DFT results

1. dimerized Si<sub>0.5</sub>Ge<sub>0.5</sub>(100)-(2×1) with all dimer atoms singly capped by fluorine, etch step (*Ge)(*Si)SiF2 + HF(g) → (*Ge)SiF3 + *SiH (HF breaking the Si-Si back bond; once the site has reacted with 1 F2), at the Si that starts bonded to F at 1.59, F at 1.59, Si at 2.34 and Ge at 2.38 Å, whose 2.34 Å bond breaks, 1.22 nm² cell: transition-state theory on RPBE//r2SCAN+rVV10 (remark: r2SCAN+rVV10 missed its lab check on barriers; one random arrangement of the alloy) log10 of the rate of crossing the barrier in s⁻¹ (from the gas at 1 Torr, per free site, 25 °C) -20.3, log10 of the rate of crossing the barrier in s⁻¹ (from the gas at 1 Torr, per free site, 250 °C) -10.6, log10 of the rate of crossing the barrier in s⁻¹ (from the gas at 1 Torr, per free site, 600 °C) -5.4
2. elementary step acac* → CH<sub>3</sub>C(O)CHC(CH<sub>2</sub>)O* + H* on the (211) surface of rhodium, acac: acetylacetonate: harmonic transition-state theory on rev-vdW-DF2 (remark: this method missed its lab check on barriers) log10 of the forward rate constant in s⁻¹ (200 °C) 7.7, log10 of the forward rate constant in s⁻¹ (300 °C) 8.5, log10 of the forward rate constant in s⁻¹ (400 °C) 9.0, log10 of the backward rate constant in s⁻¹ (300 °C, per site at unit coverages) 6.4
3. amorphous InGaZnO<sub>4</sub> quenched at 3 K/ps, In atom (neighbours O at 2.07, 2.09, 2.10, 2.10 and 2.24 Å; nearest metal Zn at 3.10 Å), pristine, quenched model 2: LAK ΔSCF on r2SCAN geometries (remark: not checked against measurements; a learned potential made the glass) core-level In 3d binding-energy shift (relative to its element's mean in the defect-free film) -0.08 eV
4. Ca-doped, O-deficient tetragonal HfO<sub>2</sub> (P42/nmc) with Ca on 3.12% of cation sites and compensating vacancies on 1.56% of O sites, in-plane lattice fixed to the polar phase's (111) plane at -2% biaxial strain, most stable orientation of this phase, one Hf<sub>31</sub>CaO<sub>63</sub> special quasirandom structure: HSE06 on r2SCAN+rVV10 geometries (remark: not checked against measurements; the tetragonal cell is distorted, and is tetragonal only on average) highest filled level relative to the polar Pca21 film's (aligned at the anions) -0.14 eV, lowest empty level relative to the polar Pca21 film's (aligned at the anions) 0.35 eV
5. Ru(0001) (clean surface), reaction [C6H5N]H* + Ti(NMe2)4 → [C6H5N]Ti(NMe2)3* + HNMe2 (Ti(NMe2)4 = tetrakis(dimethylamido)titanium) at a full inhibitor layer of aniline (bound by aniline → C6H6N* + ½ H2; 1.9 per nm²), surface cell area 1.57 nm², p = 10 Pa: transition-state theory on optB88-vdW//r2SCAN+rVV10 (remark: not checked against measurements; with estimated vibrations) log10 of the rate constant of the reaction from the adsorbed state in s⁻¹ (250 °C) 3.7
6. dissociation of aqueous [VOF<sub>3</sub>(HF)(H<sub>2</sub>O)] into H⁺ and [VOF<sub>4</sub>(H<sub>2</sub>O)]⁻: ωB97M-V/C-PCM//B3LYP-D4 with no outer waters and a literature proton hydration energy (remark: the same calculation in ωB97M-V/SMD missed its lab check) pKa at 25 °C -12.0
7. (0001) face of beta-Si<sub>3</sub>N<sub>4</sub> carrying 6.0 NH<sub>2</sub> sites and 6.0 NH sites per nm², band of the bend of NH bonded to two Si (the higher in wavenumber of 2 such; 2 modes per cell) at the reacting site after the step N-H* + SiMe2(NMe2)2 → N-SiMe(NMe2)2* + CH4, A<sub>cell</sub> = 1.5 nm²: rev-vdW-DF2 (remark: not checked against measurements; the product may have lower forms) infrared intensity (per cell, field normal to the surface) 90 km/mol
8. germanium (Ge), aluminum interstitial defect, lowest-energy structure on the migration pathway: DFT (PBEsol) (remark: the same calculation in r2SCAN missed its lab check) relaxation volume (charge +1, Fermi level at the valence band top) 22.5 Å³, relaxation volume (charge +1, Fermi level at the conduction band bottom) 29.6 Å³
9. the transition state in the aqueous oxidation of the Si-Si bond of Si(SiH3)2(OH)-SiH3 (a cluster model of silicon) by H2O2, no further explicit waters, etchant at 1 mol/L, one-step oxidation; at this point: 2 Si-O bonds form, Si-Si breaks, O-O breaks and H transfer: ωB97M-V/SMD//B3LYP-D4 (remark: a closed shell was kept, though an open one is lower; probably too high, as this functional overestimates saddles with a long O-O bond) Si-Si Wiberg bond order (bond to the leaving group) 0.67, intrinsic atomic orbital charge on the central Si 0.70 e, intrinsic atomic orbital charge on the leaving Si 0.41 e, Si-O Wiberg bond order (forming bond) 0.35
10. a free-standing (110) film of 8 cation layers cut from monoclinic (P21/c) ZrO2, with 3 × (O replaced by NH) on each face per 39 Å² cell: LDA on r2SCAN+rVV10 geometries (remark: not checked against measurements) surface energy (mean of both faces, relative to the crystal and free NH3 and H2O at 0 K) 2.85 J/m2, energy relative to the bulk monoclinic (P21/c) phase and free NH3 and H2O at 0 K 858.4 meV per cation, energy change from the bare film (per O replaced by NH, taking up NH3 and giving off H2O, negative if favorable) 1.036 eV
11. amorphous SiO2 with 4.1 OH per nm², acetone adsorbed, 1.45 nm² cell: HSE06-D3(BJ)//r2SCAN+rVV10 (remark: not checked against measurements; one patch of a glass that a learned potential made; the slab has a lower form) molecular adsorption energy (negative if bound) -1.20 eV
12. Ge-doped rutile TiO<sub>2</sub> (1 Ge replacing Ti in 8 formula units), (110)-oriented film, in-plane lattice fixed to that of IrO<sub>2</sub>, space group Cm (No. 8), axes as in undistorted rutile, chosen so that a ≤ b: DFT (LDA) (remark: not checked against measurements; for one orientation of the dopants; undoped rutile TiO2 comes out much too soft; includes local shifts around the defects) mean polar displacement of Ti along a 0.006 Å, mean polar displacement of Ti along b 0.006 Å, mean polar displacement of Ti along c 0.146 Å